Simulation summary

| Compound | Space group | Functional | Incompressibility [GPa] |
|---|---|---|---|
| tetragonal Nb4LaO6 | P4/mmm, tetragonal | DFT (r2SCAN) | 217 |
| antiperovskite Mn4N | Pm-3m | DFT (r2SCAN) | 137 |
| tetragonal Al2BeSiN4 | I-4, tetragonal | DFT (r2SCAN) | 222 |
| orthorhombic MnCaNaO4 | Cmcm, orthorhombic | r2SCAN+U | 80 |
| RbCu2I3 | Cmcm | r2SCAN+rVV10 | 18 |
| cubic BiRh2Li | Fm-3m, cubic | r2SCAN+rVV10 | 149 |
| monoclinic ZnNi2O5 | C2/m, monoclinic | DFT (r2SCAN) | 97 |
| FeIn(BO3)2 | R-3 | r2SCAN+U | 185 |
| rhombohedral CrTiC2 | R-3m, rhombohedral | DFT (PBEsol) | 311 |
| tau7-Al3Fe2Si3 | - | DFT (r2SCAN) | 157 |
| orthorhombic AlKH4 | Pnma, orthorhombic | DFT (r2SCAN) | 13 |
| rhombohedral SnSc2Sb | R-3m, rhombohedral | DFT (r2SCAN) | 66 |
| cubic InPt2Y | Fm-3m, cubic | r2SCAN+rVV10 | 140 |
| monoclinic AgNa5O4 | C2/m, monoclinic | DFT (r2SCAN) | 57 |
| triclinic V5Mg8O16 | P1, triclinic | r2SCAN+U | 166 |
| trigonal Mo2InRbO8 | P-3m1, trigonal | DFT (r2SCAN) | 32 |